With HSE06 on r²SCAN geometries, we obtain for P on C's site at the Si core of the basal 90° Shockley partial in SiC [P63mc] (4H polytype, Burgers vector 1/3⟨1-100⟩, line along ⟨11-20⟩, glide plane (0001), core structure: glide set, with the double-period reconstruction, one defect per 12.3 Å of line) (remark: the same calculation in r2SCAN missed its lab check in Si) a defect–dislocation binding energy at EF = EV + 0.6 eV, positive for attraction of 1.62 eV and a defect–dislocation binding energy at EF = EV + 2.91 eV, positive for attraction of 1.62 eV. Calculations on the aqueous cleavage of the Si-N bond of SiF3-N(SiH3)2 (a cluster model of silicon nitride) by water (6 further explicit waters, in pure water, associative path) with LC-ωPBE-D3(BJ)/SMD//B3LYP-D4 (remark: this method missed its lab check; the vibrations don't confirm a saddle; ωB97M-V's Si-N barriers are far below those from measured etch rates) yield a Gibbs free energy barrier at 25 °C (largest rise from the reactants or any preceding minimum) of 36.9 kJ mol⁻¹ and a log₁₀(k_TST/s⁻¹) per bond (pure H₂O, 25 °C) of 6.3. With HSE06 on r²SCAN geometries, we obtain for a Ga atom (neighbours O at 1.82, 1.86, 1.90 and 1.94 Å; nearest metal Ga at 2.94 Å; 2.2 Å from the defect) at an O vacancy (charge +2; the missing O was bonded to 3 Ga; nearest metals Ga at 2.2 Å, Ga at 2.3 Å, Ga at 2.4 Å, Ga at 2.9 Å and Ga at 3.3 Å) in amorphous GaZnO_x (Ga/Zn = 5/1) (remark: such values missed their lab check; a learned potential made the glass) a ⁷¹Ga quadrupole coupling constant (C_Q) of -24.6 MHz and an asymmetry ηQ of the quadrupole coupling tensor of 0.24. With r²SCAN+rVV10, we obtain for As_2O≡Ga• near Al₂O₃ on cation-terminated In₀.₅Ga₀.₅As(001) (0.5 Å into the In0.5Ga0.5As from interface 2, the lower cation-terminated (001) face of In0.5Ga0.5As against Al2O3, total charge 0, reaction: Ga• + H2 → Ga-H + H) (remark: one path at one site in one model; not checked against measurements) a total-energy change from separated reactants to separated products of 1.62 eV. With HSE06 on r²SCAN+rVV10 geometries, we obtain for Hf₀.₅Zr₀.₅O₂ + 18.8 at.% Tm (cation basis), orthorhombic Pbca, antipolar, with 4.69% of O sites empty to balance the dopant charge (unstressed, disorder represented by a single Hf₁₃Zr₁₃Tm₆O₆₁ quasirandom cell) (remark: not checked against measurements; a more distorted form of the stress-free antipolar phase is lower; 4f levels left out) a theoretical band gap (counting any defect levels) of 5.29 eV. With HSE06//r²SCAN+rVV10, we obtain for hexagonal La₂O₃(0001), originally bare, with an adsorbed HCl density of 3.3 nm⁻² (A = 1.20 nm² per surface cell) (remark: a rebuilt layer, which a real surface needn't reach) a highest occupied energy level in the top half of the slab with respect to vacuum of -6.97 eV and a LUMO level of the upper half of the slab relative to vacuum of -1.93 eV. With PBE0-D3(BJ)/SMD//B3LYP-D4 with no outer waters and a literature proton hydration energy, we obtain for the reaction [Hf(C₆H₄O₂)(H₂O)₆]²⁺ ⇌ [Hf(C₆H₄O₂)(OH)(H₂O)₄]⁺ + H₂O + H⁺ in aqueous solution (ligand, in any protonation state: catecholate) (remark: the same calculation in ωB97M-V/SMD missed its lab check; the method's mean absolute error on like measurements is 4.1 log units) a pK_a at 25 °C of -2.9. With HSE06, we obtain for the (Cuᵢ–Sn_Si) defect complex in alpha-quartz silica [P3₂21, no. 154] (charge 0, spin 1/2, about C1 symmetry, nucleus: Cu with 3 O at 1.97 to 2.05 Å, part of the defect, 3.0 Å from the atom with the most spin) (remark: not checked against measurements; this charge is never the stable one) a nuclear quadrupole coupling constant e²qQ/h of ⁶³Cu of -62.1 MHz and an asymmetry of the EFG tensor of 0.18. With rev-vdW-DF2, we obtain for a parallel bilayer of CdI2-type ZnCl2 sliding from AbC AbC to AbC BcA stacking (anion positions in capital letters, lowest atomic plane first) (remark: not checked against measurements) an in-plane lattice constant held at the single-layer value of 3.549 angstrom and an ideal interlayer shear strength for sliding from AbC AbC stacking of 218 MPa. Calculations on the point defect Cr_Zn in wurtzite zinc oxide (net spin moment: 2 μB for charge +2, 3 μB for charge +1) with r2SCAN (remark: from an extrapolated curve; such values missed their lab check) yield a reorganization energy in charge state +1, from the optimized geometry of charge state +2 of 0.90 eV and a Huang-Rhys parameter for charge state +1, from the relaxed geometry of charge state +2 of 22. With HISS, we obtain for the point defect V_Y in cubic yttrium oxide (Y site type: 6 × O at mean 2.28 Å, spin polarization 0 μB at q = -1 and 1 μB at q = -2, metastable minimum used for q = -1) (remark: one charge is never the lowest (negative U); a lower electronic state was found; one charge would lose its carrier to a band; the host itself traps this carrier about as well; this method missed its lab check) a (-1/-2) level relative to the valence band maximum of -0.60 eV and a (-1/-2) level's depth below the conduction band minimum of 7.02 eV. Calculations on a C atom (bonded to O and Co, and to N of the surface) of intact adsorbed CoCp(CO)2 on bare GaN(101̄0) surface (surface coverage 1.01 nm⁻²) with PBEsol ΔSCF on r²SCAN+rVV10 geometries (remark: its lab check passed, but had no case like this; less sure, as electrons probably drifted into a level that the hole pulls down) yield a C 1s BE (vs. E_vac of the adsorbate-free surface, one-point calibration to experiment) of 291.97 eV. With G0W0@r²SCAN + r²SCAN relaxation energies, we obtain for the point defect Auᵢ in Pb₂ZrTiO₆ (PZT 50/50) [R3m, no. 160] (remark: a lower state may be missing; spin-orbit coupling matters here, and is left out; less sure for a partly filled d or f shell; the host's gap is unsure; not converged with the cell's size; not checked against measurements) a (+3/+1) level relative to the valence band maximum of 1.48 eV and a (+1/-1) level relative to the valence band maximum of 2.98 eV. With PBEsol, we obtain for the band of the C-H stretch of CH bonded to two C and Mo (the higher in wavenumber of 2 such; 2 modes per cell) at the reacting site after the step aniline → NHPh* + H* (aniline dissociates at a bond to H) on pristine Mo(110) (A_cell = 1.1 nm²) (remark: such values missed their lab check in r2SCAN+rVV10; the product may have lower forms) a mean harmonic wavenumber weighted by IR intensity of 3077 cm-1. Calculations on the point defect Fe_Al in Al₇BN₈ [Cm, no. 8] (chemically ordered alloy, 4b site, 4 N neighbors, mean bond length 1.90 Å) with DD-RSH-CAM (remark: this method missed its lab check on levels) yield a full width at half maximum of the emission band at 300 K for hole capture at charge -1 of 0.64 eV. With rev-vdW-DF2, we obtain for HCOOH(ads) → COOH(ads) + H(ads) on MeCp-covered Rh(111) (1.9 MeCp/nm²) (lateral cell area: 1.57 nm²) a length of the breaking C-H bond in the transition state of 1.20 angstrom, a magnitude of the TS imaginary frequency with the slab atoms held fixed of 195 cm-1, a net charge on the adsorbate at the saddle point (Bader partitioning) of -0.33 e and a ΔZPE‡ (forward) of -0.06 eV. Calculations on a surface N atom (bonded to H and Al, and to Si of the adsorbate; accepting an H bond from N; level with the adsorbate-free surface's top heavy atom) beside the adsorbed product of the step N-H* + SiCl4 → N-SiCl3* + HCl on AlN(10-10), with one NH2 on each top Al and one H on each top N (coverage 1.08 per nm²) with r²SCAN+rVV10 (remark: the product may have lower forms) yield a bonded N–H distance of 1.02 angstrom, a bonded N–Al distance of 1.82 angstrom, a N–Si(ads) bond length of 1.71 angstrom and an accepted H-bond length (H···acceptor, N donor) of 2.24 angstrom. With r²SCAN+rVV10, we obtain for the reaction Si-N + HBr → Si-Br + H-N of one molecule with one Si-N bond in silicon-rich amorphous SiN:H containing 13 at.% hydrogen (modeled as Si₅₂N₅₆H₁₆) (activated complex, typical bond of 1.75 Å, Si bonded to 1 H and 3 N, leaving N to 3 Si at 108° and 133° to it) (remark: the glass is a bond-switching model; the highest of 2 saddles) an atoms-in-molecules (AIM) charge on the Si undergoing attack of 2.98 e, a partial charge (Bader) on the leaving N of -2.11 e, a Bader charge on the Br atom of the molecule of -0.45 e and an AIM charge on the hydrogen atom being transferred of 0.32 e. With r²SCAN+rVV10//rev-vdW-DF2, we obtain for Mo(NH₃)Br₃* rearrangement to Mo(HBr)(NH₂)Br₂* over Mo/N-terminated β-Mo₂N(001) (remark: the same calculation in rev-vdW-DF2 missed its lab check; may include the slab's own magnetism; the barrier may be too low, as DFT didn't follow the whole path; the barrier may be far too high, as the path may not begin at the reactant's lowest pose) an activation barrier relative to the adsorbed reactant of 2.31 eV. With r²SCAN on HSE06 geometries, we obtain for the (Nb_Hf–Ba_Hf) defect complex in baddeleyite-type hafnium oxide (charge 0, spin 1/2, about C1 symmetry, nucleus: Ba with 8 O at 2.41 to 3.27 Å, part of the defect, 4.42 Å from the atom with the most spin) (remark: this charge is never the stable one; the isotropic part lacks core polarization) an isotropic ¹³⁷Ba hyperfine coupling a of 91.0 MHz and an anisotropic ¹³⁷Ba hyperfine parameter b (A∥ = a + 2b) of 29.8 MHz. Calculations on Mg-substituted polar orthorhombic Hf₀.₇₅Zr₀.₂₅O₂ with Mg on 6.25% of cation sites and 3.12% of the O sites vacant to compensate it (unstressed, disorder represented by a single Hf₂₃Zr₇Mg₂O₆₂ quasirandom cell) with PBEsol (remark: not checked against measurements) yield a mean electronic dielectric constant of 5.06. Calculations on a regular Ge-Ge bond with added 2 F near the interface of nitrided GeO2 on Ge(001) (1.1 Å into the Ge from interface 2) with HSE06 (remark: one site in one model; a metastable level; includes a wider rearrangement of the stack; this method missed its lab check) yield a thermodynamic transition level ε(+2/+1) relative to the Ge valence band maximum of 0.48 eV. With r²SCAN with semicore states, we obtain for an O atom (bonded to 2 In and 2 Zn at 2.01 to 2.21 Å) in amorphous InZnO_x (In/Zn = 1/3) (pristine structure from quench run 5) (remark: such values missed their lab check; a learned potential made the glass) a ¹⁷O quadrupole coupling C_Q (eQV_zz/h) of 1.80 MHz. With PBEsol on r²SCAN geometries, we obtain for Pt diffusion by exchange with a vacancy in V₂N (divanadium nitride) [P3̄1m, no. 162] (on the V sublattice, in a pair with one V vacancy) (remark: not checked against measurements) a vacancy–solute binding energy, positive for attraction of 0.55 eV. With r2SCAN, we obtain for a Ga atom (bonded to 5 O; 3.62 Å from the defect) at an O vacancy (charge 0; the missing O was bonded to 1 In and 2 Zn; nearest metals Zn at 1.2 Å, In at 1.8 Å, Zn at 2.5 Å, Zn at 3.3 Å and Zn at 3.3 Å) in amorphous In-Ga-Zn oxide (In:Ga:Zn = 2:1:3) (remark: such values missed their lab check; a learned potential made the glass) a ⁷¹Ga quadrupole coupling constant (C_Q) of 13.2 MHz and an asymmetry ηQ of the quadrupole coupling tensor of 0.46. With HSE06, we obtain for Hg on Ge's site in diamond-cubic Ge [Fd-3m] (at the measured lattice, charge 0, spin 1, about C3v symmetry, nucleus: Ge with 4 Ge at 2.42 to 2.45 Å, 4.1 Å from the atom with the most spin, mean of 3 alike) (remark: the ground state is unsure; probably depends on the cell's size; sensitive to the k-mesh; the isotropic part lacks core polarization) an isotropic ⁷³Ge hyperfine constant of 1.35 MHz and a b(⁷³Ge) (hyperfine tensor with A∥ = a + 2b) of -0.26 MHz. With r2SCAN, we obtain for an O atom (bonded to 4 Zn; 3.66 Å from the defect) at interstitial H (charge -1; as H on metal; nearest metals Ga at 1.6 Å, Zn at 2.2 Å, Ga at 2.5 Å, Zn at 2.9 Å and Zn at 3.0 Å) in amorphous GaZnO_x (Ga/Zn = 1/1) (remark: not checked against measurements; a learned potential made the glass; usually not the lowest form at this charge; without the cell's charged background, about 0.2 eV higher per unit of positive charge; with the core hole its sign may differ) an initial-state chemical shift of the O 1s binding energy from its mean in the defect-free film of -0.31 eV and a ΔEB(O 1s, initial state) with respect to the same site in the defect-free cell of 0.08 eV. Calculations on Be on Ga's site next to interstitial H in β-Ga2O3 [C2/m] (charge +1, spin 1/2, on the Ga site with 4 O at a mean 1.84 Å, about C1 symmetry, nucleus: O with 3 Ga at 1.87 to 1.99 Å, 2.41 Å from the atom with the most spin) with r²SCAN on HSE06 geometries (remark: in a test radical the isotropic part was over 25% off the all-electron value) yield an isotropic ¹⁷O hyperfine constant A_iso of -56.5 MHz and an electron–nuclear dipolar coupling constant T for ¹⁷O (A∥ = A_iso + 2T) of -41.7 MHz. Calculations on the (Ti_Hf–Al_Si) defect complex in hafnon (hafnium silicate) (charge +2, spin 3/2, about C1 symmetry, nucleus: Ti with 7 O at 1.93 to 2.30 Å, part of the defect, 4.64 Å from the atom with the most spin) with r²SCAN on HSE06 geometries (remark: not checked against measurements; the sign means little, as η is near 1) yield a nuclear quadrupole coupling constant CQ of ⁴⁷Ti of -36.8 MHz. Calculations on Ti/Al(100) (single adatom) with r²SCAN+rVV10 (remark: this method missed its lab check on metal adatoms; functionals disagree on its spin) yield an energy change on adsorbing an isolated atom on the surface (negative if bound) of -3.483 eV. With HSE06-D3(BJ)//r²SCAN+rVV10, we obtain for the ligand transfer F* + AlH(CH3)2 → H* + AlF(CH3)2, which hands H to a top Al atom (originally bonded to 4 F and 2 O) on AlOF in the amorphous phase (A = 1.39 nm² per surface cell) (remark: r2SCAN+rVV10 missed its lab check on barriers; a higher saddle may lie on the way; a lower path may exist; a more strongly bound state lies off this path; one site of one small amorphous model; the barrier may be largely the molecule's release from another site; the ligand ends on another atom; the saddle may be that of another motion; the starting site has a lower form) a largest cumulative energy rise from any state to a later one on the reaction and desorption pathway of 2.06 eV. With HSE06 on r²SCAN geometries, we obtain for an additional silver atom in the amorphous Al₃O₃N matrix (ground-state site in each structural model, averaged over models) (remark: not checked against measurements; a learned potential made the glass; charge or spin leaves the guest in some cells) a (+2/+1) level relative to the valence band maximum of 0.88 eV.